Calculated properties

## NaFeH3 (P63/mmc), spins parallel
AM05 results
density of states N(E) averaged over approximately E$_{F}$ ± 0.4 eV: 0.409 states/eV per atom
electron spin polarization in an energy window around E$_{F}$: -59.43 %
largest atomic spin magnetic moment: 1.770 Bohr magnetons

## tetragonal sodium copper nitride Na$_{5}$CuN$_{2}$ (I4/mmm)
GGA-PBEsol results
density of states N(E) averaged over approximately E$_{F}$ ± 0.2 eV: 0.429 states/eV per atom

## tetragonal W-Co-Cu compound WCoCu (I4mm)
RPA@r2SCAN results
enthalpy of formation: 0.32 eV/atom

## cubic manganese silicide Mn$_{3}$Si (Pm$\bar{3}$n)
r²SCAN results
remark: doubtful: the run may have ended in a false, metastable or unconverged electronic or spin state
calculated density: 7.065 g/cm³
avg. NN distance r$_{NN}$: 2.313 angstrom
length of lattice vector a: 4.493 angstrom
Mn-site bond length averaged over the 14 nearest neighbours: 2.611 angstrom
measured: Mn3Si (low temperature form, Fm-3m): density 6.71 g/cm³ (pycnometry)

## Au2SnSb (P4/mmm)
RPA@r2SCAN results
enthalpy of formation: -0.02 eV/atom

## V3Nb3Ge2Si (P-62m)
GGA-PBEsol results
enthalpy of formation: -0.52 eV/atom

## trigonal Cd$_{5}$MgSe$_{2}$Te$_{4}$ (P3m1)
rev-vdW-DF2 results
directional harmonic mean hole mass ⟨1/m$_{h}$*⟩⁻¹: 0.204 m₀

## orthorhombic tantalum tungsten selenide TaW$_{3}$Se$_{8}$ (Imm2), +1.5% uniaxial strain along [100], other dimensions held
r2SCAN+rVV10 results
computed band gap: 0.00 eV

## CdI2-type I$_{2}$Yb
HSE06+D3 results
remark: doubtful: two programs disagree under rVV10; 4f levels left out
computed band gap: 4.75 eV

## orthorhombic Ag$_{2}$CdSSe$_{3}$Sn (Aem2)
PET-OMAD-S (machine-learned potential) results
bulk modulus B: 51 GPa

## orthorhombic Ba-Ca-Mg-Bi compound BaCaMg$_{4}$Bi$_{4}$ (Cmmm)
GGA-PBEsol results
cell volume per atom: 30.3 Å³ per atom

## tetragonal Ni-Ir-Cu compound NiIrCu$_{6}$ (P4/mmm)
r²SCAN results
cell volume per atom: 11.8 Å³ per atom

## rhombohedral CGe$_{2}$Si (R3m)
r²SCAN results
cell volume per atom: 16.2 Å³ per atom

## D022 Al$_{3}$V
PBEsol+DMFT results
largest long-lived d-shell local moment in the paramagnetic state: 0.153 Bohr magnetons
instantaneous d-shell moment (maximum over sites): 1.842 Bohr magnetons
QP mass enhancement: 1.250

## Sc4In3N7 (I4/mmm)
mBEEF results
strong-absorption onset (α = 10 μm⁻¹): 2.932 eV
R at 589 nm: 28.02 %
refractive index at a wavelength of 589 nm: 3.236
extinction coefficient at 589 nm: 0.203
refractive index at a wavelength of 193 nm: 2.427
extinction coefficient at 193 nm: 1.603

## tetragonal Cr-Rh-Pb compound CrRh$_{2}$Pb (I4/mmm), on the lattice of CrRh2Sn
GGA-PBEsol results
avg. NN distance r$_{NN}$: 2.710 angstrom
Pb-site bond length averaged over the 12 nearest neighbours: 2.757 angstrom

## cubic rubidium calcium rhodium fluoride RbCaRhF$_{6}$ (F$\bar{4}$3m)
LDA results
cell volume per atom: 12.9 Å³ per atom

## cubic yttrium gallium oxide YGaO$_{3}$ (Pm$\bar{3}$m)
rSCAN results
directional harmonic mean hole mass ⟨1/m$_{h}$*⟩⁻¹: 0.797 m₀

## ZrTi2WC4 (C2/m)
GGA-PBEsol results
cell volume per atom: 10.6 Å³ per atom

## orthorhombic calcium magnesium titanium oxide CaMgTi$_{4}$O$_{10}$ (Amm2)
r²SCAN results
cell volume per atom: 13.9 Å³ per atom

## C4H9NO2Se (P-1)
r2SCAN+D3(BJ) results
remark: doubtful
directional harmonic mean hole mass ⟨1/m$_{h}$*⟩⁻¹: 2.636 m₀

## hexagonal lutetium gold silicide LuAuSi (P$\bar{6}$m2), +0.75% uniaxial strain along [0001]
MS0 results
density of states N(E) averaged over approximately E$_{F}$ ± 0.2 eV: 0.211 states/eV per atom
total energy per atom referenced to zero strain: 0.011 meV atom⁻¹
σ$_{uniaxial}$ (tensile > 0): 0.568 GPa

## tetragonal Pd-Co compound Pd$_{7}$Co (I4/mmm)
HSE results
remark: not the ground state
density of states N(E) averaged over approximately E$_{F}$ ± 0.4 eV: 0.559 states/eV per atom
electron spin polarization in an energy window around E$_{F}$: -45.64 %
largest atomic spin magnetic moment: 2.715 Bohr magnetons

## orthorhombic La$_{2}$LiMgRu$_{2}$Si$_{4}$ (C222)
PET-OMat-S (machine-learned potential) results
remark: without LO-TO splitting
highest Γ-point phonon frequency: 457 cm-1